DFT results

| crystal | symmetry | case | method | remark | result |
|---|---|---|---|---|---|
| Ga2PAs | P3m1, trigonal | neutral vacant phosphorus site, 36-atom cell | RPBE | doubtful | net magnetic moment of the simulation cell (spin only) 0.005 μ_B; largest single-site spin moment (m_max) 0.000 μ_B |
| V2CB | P4/mmm, tetragonal | - | DFT (PBE) | - | mean atomic volume 9.4 Å³/atom |